Calculated properties

low-density non-crystalline InGaZnO4 (mass density 4.75 g/cm³), O atom (neighbours Ga at 1.81 Å (which has 4 O), Zn at 1.92 Å (4 O), In at 2.12 Å (5 O); 3.58 Å from the defect) at an O vacancy holding one H (charge -1; as H on metal; the missing O was bonded to 2 In and 1 Ga; nearest metals Ga at 1.8 Å, In at 2.2 Å, Zn at 2.7 Å, Ga at 3.0 Å and In at 3.2 Å)
functional: LAK ΔSCF on r²SCAN geometries
remark: not checked against measurements; a learned potential made the glass; it may ionize in a larger cell; metals trap two of the electrons, and in HSE06 such forms are almost never as stable as charge +1; without the cell's charged background, about 0.2 eV higher per unit of positive charge
XPS chemical shift ΔE_b of the O 1s level relative to its mean in the defect-free film: -0.32 eV